Simulation summary

Compound  Space group  System  Functional  Result
Ba4TiN4  P-1  (101) slab  DFT-r2SCAN  work function Φ 1.68 eV
SnTe2  P-3m1  (0001) slab  rev-vdW-DF2  work function Φ 5.19 eV
BeZn2Si3As6  C2  -  DFT-r2SCAN  bulk elastic modulus 79 GPa
Cs2Ag2TiTe4  P42/mcm  -  r2SCAN+rVV10  ΔEf -0.87 eV/atom
Hf2Pd4Pt9  I4/m  -  DFT-r2SCAN  atomic volume 15.7 Å^3/atom
CsNi2Te3  R-3m  compare: mixture  DFT (LDA)  DFT-LDA atomic volume 27.81 Å^3/atom; LDA formation energy -0.408 eV/atom
BiSbSe2S2  Cmc21  -  vdW-DF-cx  exfoliation energy per unit area 27.6 meV/Å²
Cs2PdSb2  Cmcm  -  r2SCAN+rVV10  density 5.31 g/cm^3; formation energy ΔEcp relative to the most competing phases -40 meV per atom; cohesive energy 2.93 eV/atom